Simulation summary

Compound  System  Theory  Remark  Result
the gas-phase dissociation FeCl2(CO)3⁻ → FeCl2(CO)2⁻ + CO  -  ωB97M-V//ωB97X-D3(BJ)  not checked against measurements; far from the other functionals  0 K dissociation energy 0.22 eV
H2/TiSi(210) adsorption system (Si-terminated surface, crystal axes chosen so that b < c < a)  -  rev-vdW-DF2  -  shortest adsorbate-to-substrate H–Ti bond distance 2.03 Å; H–H bond length in the adsorbate 0.80 Å
perovskite SrTiO3/SrZrO3 (110) superlattice  bilayer period of 1 + 1 cation planes, mechanically free, symmetry P21  r2SCAN+rVV10  not checked against measurements  Δr_max(O) from the ideal site 0.35 Å
otherwise chlorine-covered, 2×1-reconstructed (001) surface of silicon  reaction Si(SiH3)4(g) → Si(SiH3)3* + SiH3* (dissociative adsorption) at the two atoms of one dimer (bare Si and bare Si), in-plane supercell area of 2.36 nm²  RPBE//r2SCAN+rVV10  not checked against measurements  reactant adsorption energy (negative if bound) 0.36 eV; reaction energy ΔEr with respect to the isolated reactants 0.29 eV
O at an interstitial site in amorphous In-Ga-Zn oxide (In:Ga:Zn = 1:1:2 at. ratio)  charge -2, as an oxide ion, with O bonded to Ga at 1.90 Å, Zn at 1.95 Å, Zn at 2.01 Å, In at 2.26 Å  r2SCAN meta-GGA  a learned potential made the glass  highest local vibrational mode frequency of the defect (harmonic, frozen host) 558 cm-1; Bader charge q_Bader of that O -1.28 e
m-hafnia  K diffusing interstitially, path: the lowest for long-range travel along one line, charge +1  r2SCAN meta-GGA  a rival form or path lies close; not checked against measurements  migration barrier at a hydrostatic volumetric strain of -1.5% 2.404 eV; migration barrier at a hydrostatic volumetric strain of +1.5% 2.091 eV; hopping barrier for (001) biaxial strain of -2% 2.468 eV; hopping barrier for (001) biaxial strain of +2% 2.000 eV; Em under [100] uniaxial stress at -1% strain 2.336 eV; Em under [100] uniaxial stress at +1% strain 2.164 eV
gaseous SiHFClI  name: chlorofluoroiodosilane  binary-encounter-Bethe (BEB) theory on Hartree-Fock orbitals with an ωB97M-V threshold  not checked against measurements  electron-impact ionization rate constant (Maxwellian EEDF, Te = 2 eV) 3.6e-16 m³/s; electron-impact ionization rate constant (Maxwellian EEDF, Te = 3 eV) 2.9e-15 m³/s; electron-impact ionization rate constant (Maxwellian EEDF, Te = 5 eV) 1.8e-14 m³/s; electron-impact ionization rate constant (Maxwellian EEDF, Te = 10 eV) 8.7e-14 m³/s
w-Zn0.67Mg0.33O with 8.33% Y and 4.17% compensating vacancies on the cation sublattice  zero pressure, single Zn26Mg16Y4O48 SQS realization, uniform (no nucleation or domain walls) switching through the layered hexagonal structure  HSE06 on r2SCAN+rVV10 geometries  not checked against measurements; includes an atom's hop to another site  polarisation switching barrier 60.9 meV per formula unit
the Ir vacancy on fcc Ir(311)  ideal cut  r2SCAN + transition-state theory with r2SCAN vibrations  this method missed its lab check on pure metals' adatoms  log₁₀(D⊥ / cm² s⁻¹) of the defect at 300 °C, perpendicular to [0-11] -17.5; log10[δs Ds (cm³/s)] across [0-11] at T = 100 °C -42.5; log10[δs Ds (cm³/s)] across [0-11] at T = 300 °C -30.6; log10[δs Ds (cm³/s)] across [0-11] at T = 400 °C -27.3
dissociative electron capture by gaseous SbO(OH) to give Sb(OH) + O⁻  -  CCSD(T)//ωB97X-D3(BJ)  not checked against measurements  thermodynamic energy threshold E_thr at 0 K 3.48 eV
neutral Mg atom interacting with a neutral K atom in vacuum  lowest-energy state found, separate α and β spatial orbitals  scalar-relativistic r2SCAN  -  spin-squared expectation value ⟨S²⟩ at 2.6 Å 0.77; spin-squared expectation value ⟨S²⟩ at 2.8 Å 0.77; spin-squared expectation value ⟨S²⟩ at 3 Å 0.77; spin-squared expectation value ⟨S²⟩ at 3.25 Å 0.77; spin-squared expectation value ⟨S²⟩ at 3.5 Å 0.77
adlayer of CHC on Si-terminated PtSi(011) (axes b < a < c)  in-plane cell area 1.58 nm²  RPBE//rev-vdW-DF2  not checked against measurements; the surface itself rearranges; at best metastable in rev-vdW-DF2; a forced packing, past saturation  integral formation energy per adsorbate at 11.4 nm⁻², CH4(g)/H2(g) references 5.06 eV
atomic aluminum adsorbed as a layer on Mo(110)  in-plane cell area 1.12 nm²  optB88-vdW//rev-vdW-DF2  not checked against measurements; lies above a mixture of thinner and denser layers in rev-vdW-DF2  mean energy of formation per adsorbate from Al(s) at 3.6 per nm² -0.79 eV; mean energy of formation per adsorbate from Al(s) at 5.3 per nm² -0.82 eV; mean energy of formation per adsorbate from Al(s) at 7.1 per nm² -0.84 eV; mean energy of formation per adsorbate from Al(s) at 8.9 per nm² -0.87 eV
Sb_1 on Cu(100)  -  transition-state theory on RPBE with r2SCAN+rVV10's prefactor  the same calculation in r2SCAN+rVV10 missed its lab check on barriers  per-path rate constant for hopping in the lowest-barrier direction at 25 °C 54 s⁻¹; per-path rate constant for hopping in the lowest-barrier direction at 100 °C 7600 s⁻¹; per-path rate constant for hopping in the lowest-barrier direction at 250 °C 2.1e+06 s⁻¹; per-path rate constant for hopping in the lowest-barrier direction at 400 °C 4.8e+07 s⁻¹
amorphous 3:2:1 indium-gallium-zinc oxide  In atom (bonded to 4 O at 1.99 to 2.17 Å), quenched, defect-free, sample ID 2  r2SCAN meta-GGA  such values missed their lab check, which had only other elements; a learned potential made the glass  C_Q(¹¹⁵In) -341 MHz; asymmetry parameter η of the electric field gradient tensor 0.81
wurtzite AlN with Ti replacing Al at the 180° domain wall on (11-20)  armchair-type IDB, defect with net charge +1e, defect coverage of one per 107 Å², planar wall displacement  PBEsol on r2SCAN+rVV10 geometries  not checked against measurements  activation energy for motion of an equal area of pristine domain wall 1.873 eV